TiMo2N [P4/nmm]; DFT-r2SCAN; resistivity from phonons at 300 K (in the basal plane) 29.33 μΩ cm; resistivity from phonons at 300 K (along c) 71.41 μΩ cm; electron-phonon coupling constant λ 0.938; electrons' mean free path at 300 K 4.970 nm
Nb3Cu2 [I4/mmm], on the lattice of V3Cu2; DFT-r2SCAN; resistivity from phonons at 300 K (in the basal plane) 14.88 μΩ cm; resistivity from phonons at 300 K (along c) 19.95 μΩ cm; electron-phonon coupling constant λ 0.818; electrons' mean free path at 300 K 5.996 nm
CuTaAl6 [P4/mmm]; DFT-r2SCAN; resistivity from phonons at 300 K (in the basal plane) 23.34 μΩ cm; resistivity from phonons at 300 K (along c) 30.01 μΩ cm; electron-phonon coupling constant λ 0.851; electrons' mean free path at 300 K 4.627 nm
Cu2ScSi2 [I4/mmm, tetragonal]; DFT-r2SCAN; resistivity from phonons at 300 K (in the basal plane) 9.405 μΩ cm; resistivity from phonons at 300 K (along c) 10.65 μΩ cm; electron-phonon coupling constant λ 0.172; electrons' mean free path at 300 K 19.61 nm
Be5Sc [P6/mmm]; DFT-PBEsol; resistivity from phonons at 300 K (in the basal plane) 12.29 μΩ cm; resistivity from phonons at 300 K (along c) 9.773 μΩ cm; electron-phonon coupling constant λ 0.323; electrons' mean free path at 300 K 11.22 nm
CuHf3Ru2 [P4/mmm, tetragonal]; DFT-r2SCAN (remark: doubtful); resistivity from phonons at 300 K (in the basal plane) 25.43 μΩ cm; electron-phonon coupling constant λ 0.684
Hf2AlN [P63/mmc], on the lattice of Ti2AlN; DFT-PBEsol; resistivity from phonons at 300 K (in the basal plane) 13.02 μΩ cm; resistivity from phonons at 300 K (along c) 16.10 μΩ cm; electron-phonon coupling constant λ 0.270; electrons' mean free path at 300 K 10.69 nm
S4SbSc4 [I4/m, tetragonal], lattice parameters set to Sc4AsS4 values; DFT-PBEsol; resistivity from phonons at 300 K (in the basal plane) 35.43 μΩ cm; resistivity from phonons at 300 K (along c) 26.21 μΩ cm; electron-phonon coupling constant λ 0.237; electrons' mean free path at 300 K 9.652 nm